| Crystal | Space group | Method | (ρλ)_max (worst transport axis) [×10⁻¹⁶ Ω m²] |
|---|---|---|---|
| BaRhAl2 | Pnma | r2SCAN meta-GGA | 32.8 |